Simulation summary

Compound  System  Functional  Remark  Rate coefficient for ionization by electron impact (Maxwell–Boltzmann distribution, k_BT_e = 2 eV) [m³/s]  Rate coefficient for ionization by electron impact (Maxwell–Boltzmann distribution, k_BT_e = 3 eV) [m³/s]  Rate coefficient for ionization by electron impact (Maxwell–Boltzmann distribution, k_BT_e = 5 eV) [m³/s]  Rate coefficient for ionization by electron impact (Maxwell–Boltzmann distribution, k_BT_e = 10 eV) [m³/s]
gaseous CuCl(SMe2)  name: chloro(dimethyl sulfide)copper  binary-encounter-Bethe (BEB) theory on G0W0 levels//ωB97X-D3(BJ)  not checked against measurements  4.9e-16  3.5e-15  2.1e-14  1.1e-13